First-principles data

- beta-Si3N4 (10-10) (clean surface), Hf atom (bonded to 4 Cl, and to 2 N of the surface) of intact adsorbed HfCl4, areal coverage of 0.76 per square nanometer: r2SCAN+rVV10 (remark: partly dissociated, with a bond stretched by over 18%; at best metastable, as a reacted form is lower) smallest bond length d(Hf–Cl) 2.28 Å, largest bond length d(Hf–Cl) 2.77 Å, interatomic distance of the Hf-N bond (adsorbate to substrate) 2.33 Å, height relative to the topmost heavy atom of the surface before adsorption 1.9 Å